First-principles data

r²SCAN run on Ba3Nb5O15 [P4/mbm], (100) surface, ending in O (out of NbO2) over NbO finished: E_surf = 1.1 J/m^2
r2SCAN+rVV10 run on Ba3P2O(0 1 0) surface [Pbam], terminated by Ba over O (remark: The ionisation energy lies outside the usual range, so it may be wrong) finished: E_surf = 0.7 J/m^2
r²SCAN run on CaCo2Ga3(1 1 0) surface [Cmcm], terminated by Ga over Ca finished: E_surf = 1.4 J/m^2
r2SCAN+U run on TaVO4(0 0 1) surface [C2/m], terminated by 2 O over VO finished: E_surf = 0.9 J/m^2
r²SCAN run on Sr2NdCu2NbO8(1 1 6) surface [I4/mcm], terminated by half a plane of O over 2 O finished: E_surf = 1.0 J/m^2
r²SCAN run on Ni2AuSn4 [R-3m], (10-11) surface, ending in Sn over Sn and Ni finished: E_surf = 0.8 J/m^2
r2SCAN+rVV10 run on K2Na(CO3)(HCO3)·2H2O(0 1 1) surface [Pnma], terminated by OH over H finished: E_surf = 0.4 J/m^2
r²SCAN run on Sc2Nb(2 0 -1) surface [C2/m], terminated by Sc over Sc and Nb finished: E_surf = 1.4 J/m^2
r²SCAN run on Zr(SeO3)2(0 1 1) surface [P21/c], terminated by O over Se and O finished: E_surf = 0.6 J/m^2
r²SCAN run on Co2As [Amm2], (010) surface, ending in Co over As finished: E_surf = 1.5 J/m^2
r²SCAN run on La2C2Cl(1 0 0) surface [C2/c], terminated by half a plane of Cl over La finished: E_surf = 0.5 J/m^2
r2SCAN+rVV10 run on SnGeSe2(0 1 0) surface [Pmc21], terminated by Sn over 2 Se finished: E_surf = 0.4 J/m^2
r2SCAN+U run on Ni2TiO4 [Fd-3m], (100) surface, ending in half a plane of Ni2O4 over Ti finished: E_surf = 1.6 J/m^2
r²SCAN run on Mg3Nb6O11(10-10) surface [P-3m1], terminated by half a plane of O over MgO finished: E_surf = 1.8 J/m^2
r2SCAN+rVV10 run on BaMg2P2(0001) surface [P-3m1], terminated by half a plane of Ba over P (remark: The ionisation energy lies outside the usual range, so it may be wrong) finished: E_surf = 1.1 J/m^2
r²SCAN run on LaPt(1 1 0) surface [Cmcm], terminated by La over Pt finished: E_surf = 1.2 J/m^2